DFT results

AMSET without the carriers' screening of phonons (r²SCAN's bands fitted to HSE06's, with spin-orbit coupling) run on MgZnSi2As4 (I-4, #82) finished: μ_h (AMSET, 600 K) = 80 cm²/Vs, peak thermoelectric power factor (PF) for holes calculated with AMSET at 600 K = 26.1 μW/(cm K²), Seebeck coefficient calculated with AMSET at 600 K and a hole concentration of 10¹⁹ cm⁻³ = 354 uV/K, peak p-type ZT at 600 K with an assumed lattice thermal conductivity = 0.75, AMSET hole mobility along the second-best axis at 600 K = 71 cm²/Vs, intrinsic hole–polar-phonon scattering rate at 600 K = 39.7 per ps
DFT (r2SCAN) run on Mg3HgO4 (Cm) finished: total magnetic moment per atom = 0.00 μ_B/atom
r²SCAN's bands fitted to HSE06's (with spin-orbit coupling) run on BiTaO4 (Pnna) finished: E_g of the adopted band structure in HSE06 with spin-orbit interaction = 4.25 eV
Boltzmann equation in r²SCAN run on SrAlSiN3 (P21, #4) finished: fractional contribution of intermode tunnelling to κ_ph at T = 300 K from the phonon Boltzmann equation in r2SCAN = 1.60 %, lattice thermal conductivity anisotropy ratio κ_max/κ_min at 300 K (BTE, r2SCAN) = 1.16, r2SCAN BTE phonon thermal conductivity κ_ph in the direction of poorest heat conduction at 300 K = 16.60 W m⁻¹ K⁻¹, mean relative phonon linewidth at 300 K (BTE, r2SCAN) = 0.93 %, average lattice thermal conductivity at 300 K from the Boltzmann transport equation with r2SCAN = 18.32 W m⁻¹ K⁻¹
DFT (r2SCAN) run on KNa2Sb (Fm-3m), (111) surface (remark: may be polar) finished: surface energy γ = 0.44 J/m^2
DFT (r2SCAN) run on tetragonal dimanganese boride (I4/mcm, #140) finished: bulk modulus B_0 = 219 GPa
hybrid DFT (HSE06) run on Sr2MgGe2O7 (P-421m, #113) finished: total magnetic moment per atom = 0.00 μ_B/atom
DFT (r2SCAN) run on Ba-La-Co compound BaLa8Co4 (I4/m, #87) finished: photon-energy span of the hyperbolic band = 0.00 eV, metric chroma (C*) = 1, CIELAB L* = 80, CIELAB a* = 1, color coordinate b* = 0.0, smallest principal value of ħω_p = 1.67 eV
r²SCAN+rVV10 run on SrSc2S4 (Pnma) finished: density = 3.38 g cm⁻³, formation energy ΔE_cp relative to the most competing phases = -48 meV atom⁻¹, atomization energy per atom = 5.58 eV atom⁻¹
ensemble Monte Carlo (on r²SCAN's valleys corrected by HSE06) run on Ag2CdGeSe3S (Cm) (remark: with imaginary phonons left out) finished: mean electron velocity over the first 50 nm of travel (E = 100 kV/cm) = 3.65 10⁷ cm/s, v_drift (electrons, F = 100 kV/cm) = 0.70 10⁷ cm/s
phonons at Γ and the response to a field (r²SCAN+rVV10) run on CdAl4Sb4S (R3m, #160) finished: AMSET input static dielectric constant ε_0 = 11.3, ħω_po = 30 meV
Kwant, on bands from HSE06 with spin-orbit coupling run on MgCd3S4 (magnesium cadmium sulfide) (P-43m, #215) finished: peak tunnelling current density under forward bias = -3.8 log₁₀ of A/cm², tunnelling resistance at zero bias = 2 log₁₀ of Ω cm², tunneling current density at 0.3 V reverse bias = -0.84 log₁₀ of A/cm²
Meep, on r²SCAN with the gap of HSE06 run on barium nickel tantalate (P-3m1, #164) finished: ER of the wire-grid polarizer (WGP) at 248 nm = 0.2 dB, wire grid polarizer transmission (248 nm) = 100 %
r²SCAN+DMFT at 600 K run on AgRuO4 (silver ruthenium oxide) (I41/a, #88) finished: relative change in resistivity for a tenfold reduction in the assumed scattering rate = 78 %
DFT-PBEsol run on Na-Sr-Ag compound Na2Sr2Ag15 (R-3m, #166), (10-11) surface plane finished: surface energy γ = 0.79 J/m^2
DFT (r2SCAN) run on Hf-Mo-Ir compound Hf4MoIr3 (I4/mmm, #139) finished: cell volume per atom = 17.3 Å³/atom
DFT (r2SCAN) run on SrPd4Sb2 (P42/mnm), (211) surface finished: electron work function = 4.03 eV
DFT (r2SCAN) run on Cs4O (I41/amd) finished: principal EFG component V_zz at O = 0.36 10²¹ V/m², oxygen quadrupole asymmetry parameter = 0.01, oxygen-17 nuclear quadrupole coupling constant (NQCC) = 0.221 MHz
phonons at Γ and the response to a field (r²SCAN+rVV10) run on MgHg3S4 (magnesium mercury sulfide) (P-43m, #215) finished: AMSET input static dielectric constant ε_0 = 16.7, ħω_po = 21 meV
Meep, on r²SCAN run on Y2AlSi2 (yttrium aluminum silicide) (Immm, #71) finished: ER of the wire-grid polarizer (WGP) at 248 nm = 28.0 dB, wire grid polarizer transmission (248 nm) = 48 %
r²SCAN, from the Fermi surface run on FeB-type zirconium monogermanide finished: average unscreened plasma frequency = 2.35 eV
DFT (r2SCAN) run on Zn2InGaO5 (zinc indium gallium oxide) (P63/mmc, #194) finished: cell volume per atom = 11.7 Å³/atom
r²SCAN+U with the gap of HSE06, with independent particles run on Sr4MnTi3O12 (strontium manganese titanium oxide) (Im-3m, #229) finished: film k at 248 nm = 0.97, index of refraction of the film at 248 nm = 2.75
DFT (r2SCAN) run on Mn2Ni5Ge (manganese nickel germanide) (Pbam, #55) finished: formation energy from the elements = -0.27 eV atom⁻¹
r²SCAN+D4 run on SiTeSe (P21/c, #14) finished: density = 4.16 g cm⁻³, formation energy ΔE_cp relative to the most competing phases = 14 meV atom⁻¹
r²SCAN, with independent particles run on Y-Th-Ni compound Y2ThNi (Pnma, #62) finished: film k at 193 nm = 1.76, index of refraction of the film at 193 nm = 0.94
DFT (r2SCAN) run on Zr2NiCu (P21/m) finished: cell volume per atom = 17.0 Å³/atom
r²SCAN with independent particles and HSE06's gap, at long wavelengths run on Cu2BeSiTe4 (I-4, #82) finished: Δn(ω→0) in the IPA = 0.002, n(0) (IPA) = 3.05
DFT (r2SCAN) run on ZnMnCr4S8 (zinc manganese chromium sulfide) (F-43m, #216) finished: density = 3.83 g cm⁻³, formation energy ΔE_cp relative to the most competing phases = 1 meV atom⁻¹, atomization energy per atom = 4.11 eV atom⁻¹
r²SCAN with independent particles and HSE06's gap, at 589 nm run on Ba4Zr3TiO12 (barium zirconium titanium oxide) (P4/mmm, #123) finished: birefringence Δn at 589 nm for a photon energy below the direct gap = 0.005, refractive index n at 589 nm (below the direct band gap) = 2.14
DFT (r2SCAN) run on V-Pd compound VPd12 (Im-3, #204) finished: formation energy from the elements = -0.04 eV atom⁻¹
AMSET without the carriers' screening of phonons (r²SCAN's bands fitted to HSE06's, with spin-orbit coupling) run on TeSe5 (C2, #5) finished: AMSET carrier mobility at an n-type doping level of 10¹⁹ cm⁻³ and T = 300 K = 215 cm²/Vs